Computed values

When random substitution of aluminum by magnesium in aluminum [Fm-3m, #225] (12.0 per 100 lattice sites) is calculated with LDA on PBEsol geometries, the density of states at the Fermi level is 0.40 states/(eV atom).
When random substitution of aluminum by zirconium in ruthenium aluminide [Pm-3m, #221] (6.1 per 100 lattice sites, or 12% of the Al sites) is calculated with r2SCAN on PBEsol geometries, the density of states at the Fermi level is 0.78 states/(eV atom).
When random substitution of nickel by ruthenium in nickel monosilicide [Pnma, #62] (6.2 per 100 lattice sites, or 12% of the Ni sites) is calculated with r2SCAN on PBEsol geometries (remark: a cell changed shape, which a film might not allow), the density of states at the Fermi level is 0.26 states/(eV atom).
When random substitution of molybdenum by gallium in molybdenum [Im-3m, #229] (3.0 per 100 lattice sites) is calculated with r2SCAN on PBEsol geometries, the density of states at the Fermi level is 0.52 states/(eV atom).
When randomly placed Ar atoms on Al sites in CuAl2 [I4/mcm] (6.2 per 100 lattice sites, or 9% of the Al sites) is calculated with GGA-PBEsol (remark: the lattice partly rebuilt itself on relaxing; a cell changed shape, which a film might not allow; not fully relaxed), the density of states at the Fermi level is 0.32 states/(eV atom).